When TcCuAl2 (101) [P4/mmm] is calculated with r²SCAN, the specific surface energy is 2.14 J m⁻².
We ran r²SCAN on the (100) surface of FeBi2 [I4/mcm] and found that its specific surface energy is 0.11 J m⁻².
We ran r²SCAN on La2Co2O3Se2 (001) [I4/mmm] and found that its specific surface energy is 0.86 J m⁻².
When Be2GeSiP4 (101) [I-4] is calculated with r²SCAN, the specific surface energy is 1.22 J m⁻².
When Li2SnSiS4 (101) [I-42m] is calculated with r2SCAN+rVV10, the specific surface energy is 0.41 J m⁻².
When LiAuS (131) [Fddd] is calculated with r²SCAN, the specific surface energy is 0.49 J m⁻².
We ran r²SCAN on the (012) face of PbGaO(BO3) [Pnma] and found that its specific surface energy is 0.68 J m⁻².
We ran r²SCAN on ordered ScSe0.75S0.25 (201) [Cmmm] and found that its specific surface energy is 0.54 J m⁻².
When FePd15Sn4 (100) [P4/mmm] is calculated with r²SCAN, the specific surface energy is 1.59 J m⁻².
We ran r²SCAN on MgNi4As2 (221) [P42/mnm] (spin-paired calculation) and found that its specific surface energy is 1.25 J m⁻².
We ran r²SCAN on the (101) surface of HfNb6Mo2 [C2/m] and found that its specific surface energy is 2.46 J m⁻².
We ran r²SCAN on VMnB3 (131) [Cmcm] and found that its specific surface energy is 2.44 J m⁻².